BaCaTi2O6 (P4mm, no. 99), -3% biaxial strain in the (001) plane
functional: MS2
theoretical smallest direct gap: 2.837 eV

PbSrSn2O6 (I-42m, no. 121)
functional: r²SCAN+rVV10
mean electron effective mass: 0.39 electron masses

BeSc2P2S (P-6m2)
functional: DFT-HSE06
theoretical smallest direct gap: 1.986 eV

LaTiAl2O6 (R32, no. 155)
functional: DFT-PBE
density: 5.353 g/cm³
mean distance to the nearest neighbour: 1.968 Å
lattice constant a: 5.260 Å
lattice constant c: 13.08 Å
mean distance from the Ti site to its 3 nearest neighbours: 2.045 Å